Computed values

Crystal & Case & Functional & Remark & Change Δp in the outward component of the cell's electric dipole moment from the starting surface to the activated complex [e Å] & q_Hirshfeld(reacting F, TS) [e] & q_Hirshfeld(reacting H, TS) [e] \\
\hline
(100) silicon with a 2×1 dimer reconstruction and every dimer atom singly H-terminated & etch step (*Si)2(*SiH)SiF + HF(g) → (*Si)(*SiH)SiF2 + *SiH (HF breaking the Si-Si back bond; doped with As; As in place of a subsurface Si, two bonds from the site), in-plane cell area of 1.18 nm² & r²SCAN+rVV10 & a state is metallic, and so sensitive to the k-mesh & -0.09 & -0.17 & 0.02 \\